Computed values

GGA-PBEsol run on Chevrel-phase LiMo6Se8 (R-3), -4.5% biaxial strain in the (0001) plane (remark: doubtful) finished: smallest first-neighbour distance of selenium = 2.511 Å
GGA-PBE run on In8TeSeS6 (Cm) finished: smallest first-neighbour distance of selenium = 2.673 Å, largest Se–ligand distance in the first coordination shell = 2.687 Å
r2SCAN+D3(BJ) run on ZrSe3 (P21/m) finished: smallest first-neighbour distance of selenium = 2.346 Å, largest Se–ligand distance in the first coordination shell = 2.883 Å
GGA-PBEsol run on MoSeO4 (P2/m) finished: smallest first-neighbour distance of selenium = 2.037 Å, largest Se–ligand distance in the first coordination shell = 2.089 Å